Calculated properties

Within ωB97X-D3(BJ), gaseous HfCl2(OMe)⁺ (singlet, cation of: dichloro(methoxo)hafnium) is found to have a Hirshfeld charge of the hafnium atom of 1.14 e, a charge on each chlorine atom by Hirshfeld partitioning of -0.07 e and a Hirshfeld fragment charge of CH3O of 0.00 e. gaseous HfH(NMe2)3⁻ (doublet, anion of: tris(dimethylamido)hydridohafnium) was studied in ωB97X-D3(BJ) (remark: more diffuse functions might bind the anion more; the ion is at best metastable), where its Hirshfeld charge of the hafnium atom equals 0.34 e, its q_Hirshfeld(terminal H on central Hf) equals -0.26 e, its lowest Hirshfeld group charge among the N(CH3)2 ligands equals -0.41 e, its maximum dimethylamido ligand charge (Hirshfeld) equals -0.33 e, its Hirshfeld spin density on Hf equals 0.75 and its Hirshfeld spin population on the terminal H atom bonded to the central Hf equals 0.03. gaseous HfCl(NH3) (name: amminechlorohafnium) was studied in ωB97X-D3(BJ), where its Hirshfeld charge of the hafnium atom equals 0.02 e, its Hirshfeld charge of the chlorine atom equals -0.27 e, its Hirshfeld charge of the ammine ligand equals 0.25 e, its Hirshfeld spin density on Hf equals 0.99, its Hirshfeld spin density on Cl equals 0.01 and its spin population on the ammine ligand from Hirshfeld analysis equals 0.00. Within ωB97X-D3(BJ), gaseous HfHCl3⁻ (doublet, anion of: trichlorohydridohafnium) is found to have a Hirshfeld charge of the hafnium atom of 0.27 e, a Hirshfeld charge of the hydrogen atom of -0.24 e, a charge on each chlorine atom by Hirshfeld partitioning of -0.34 e, a Hirshfeld spin density on Hf of 0.87, a Hirshfeld spin density on H of 0.02 and a per-atom Cl Hirshfeld spin population of 0.04. Within ωB97X-D3(BJ), gaseous Hf(NEt2)⁺ (singlet, cation of: (diethylamido)hafnium) is found to have a Hirshfeld charge of the hafnium atom of 0.80 e and a sum of Hirshfeld atomic charges over the diethylamido ligand of 0.20 e. Within ωB97X-D3(BJ), gaseous Hf(NCO)2⁺ (doublet, cation of: bis(isocyanato)hafnium) is found to have a Hirshfeld charge of the hafnium atom of 1.17 e, a Hirshfeld charge on each isocyanato ligand of -0.09 e, a Hirshfeld spin density on Hf of 0.96 and a Hirshfeld spin population on each isocyanato ligand of 0.02. gaseous HfCp2H (name: bis(cyclopentadienyl)hydridohafnium) was studied in ωB97X-D3(BJ), where its Hirshfeld charge of the hafnium atom equals 0.35 e, its Hirshfeld charge per Cp ligand equals -0.07 e, its q_Hirshfeld(terminal H on central Hf) equals -0.22 e, its Hirshfeld spin density on Hf equals 0.72, its Hirshfeld spin population on each cyclopentadienyl ligand equals 0.14 and its Hirshfeld spin population on the terminal H atom bonded to the central Hf equals 0.00. Within ωB97X-D3(BJ), gaseous Hf(OiPr)2⁺ (doublet, cation of: diisopropoxohafnium) is found to have a Hirshfeld charge of the hafnium atom of 1.02 e, a Hirshfeld charge on each isopropoxo ligand of -0.01 e, a Hirshfeld spin density on Hf of 0.97 and a Hirshfeld spin population on each isopropoxo ligand of 0.02. Within ωB97X-D3(BJ), gaseous HfF2(NMe2)⁺ (singlet, cation of: (dimethylamido)difluorohafnium) is found to have a Hirshfeld charge of the hafnium atom of 1.31 e, a charge on each fluorine atom by Hirshfeld partitioning of -0.22 e and a net Hirshfeld charge on the dimethylamide ligand of 0.13 e. gaseous HfH2Cl2 (name: dichlorodihydridohafnium) was studied in ωB97X-D3(BJ), where its Hirshfeld charge of the hafnium atom equals 0.68 e, its charge on each hydrogen atom by Hirshfeld partitioning equals -0.17 e and its charge on each chlorine atom by Hirshfeld partitioning equals -0.17 e. Within ωB97X-D3(BJ), gaseous HfEt(NMe2)⁻ (doublet, anion of: (dimethylamido)(ethyl)hafnium) (remark: more diffuse functions might bind the anion more) is found to have a Hirshfeld charge of the hafnium atom of -0.20 e, a Hirshfeld (stockholder) charge of the coordinated ethyl group of -0.42 e, a net Hirshfeld charge on the dimethylamide ligand of -0.38 e, a Hirshfeld spin density on Hf of 0.96, a spin population (Hirshfeld) of the ethyl fragment of 0.02 and a Hirshfeld spin population on the dimethylamido ligand of 0.02. gaseous HfF4(NCMe) (name: (acetonitrile)tetrafluorohafnium) was studied in ωB97X-D3(BJ), where its Hirshfeld charge of the hafnium atom equals 0.90 e, its charge on each fluorine atom by Hirshfeld partitioning equals -0.29 e and its Hirshfeld charge on the acetonitrile ligand equals 0.26 e. Within ωB97X-D3(BJ), gaseous HfH2Cl2⁻ (doublet, anion of: dichlorodihydridohafnium) is found to have a Hirshfeld charge of the hafnium atom of 0.20 e, a charge on each hydrogen atom by Hirshfeld partitioning of -0.25 e, a charge on each chlorine atom by Hirshfeld partitioning of -0.35 e, a Hirshfeld spin density on Hf of 0.89, a per-atom H Hirshfeld spin population of 0.02 and a per-atom Cl Hirshfeld spin population of 0.03. gaseous HfF3(NH3)⁻ (singlet, anion of: amminetrifluorohafnium) was studied in ωB97X-D3(BJ), where its Hirshfeld charge of the hafnium atom equals 0.00 e, its lowest Hirshfeld partial charge on any F atom equals -0.37 e, its highest q_Hirshfeld among the F atoms equals -0.35 e and its Hirshfeld charge of the ammine ligand equals 0.08 e. gaseous Hf(OiPr)4 (name: tetraisopropoxohafnium) was studied in ωB97X-D3(BJ), where its Hirshfeld charge of the hafnium atom equals 0.82 e and its Hirshfeld charge on each isopropoxo ligand equals -0.21 e. Within ωB97X-D3(BJ), gaseous Hf(SiH3)Cl3 (name: trichloro(silyl)hafnium) is found to have a Hirshfeld charge of the hafnium atom of 0.60 e, a Hirshfeld charge of the silyl group of -0.12 e and a charge on each chlorine atom by Hirshfeld partitioning of -0.16 e.